We ran HSE06 ΔSCF on r²SCAN+rVV10 geometries on a C atom (in C3H7O; bonded to 3 H and C; one of 2 alike) of reacted iPrOH (split into C3H7O (on Si) and H (on O)) on dried amorphous SiO2, with strained, exposed Si and 1.4 free OH per nm² (coverage 0.69 per nm²) (remark: not checked against measurements; one small patch, and a learned potential made the glass; the surface is metastable, as it has a lower form; other products may be lower) and found that its core-level C 1s binding-energy shift (relative to C bonded to 3 H and C in gaseous iPrOH) is -0.34 eV.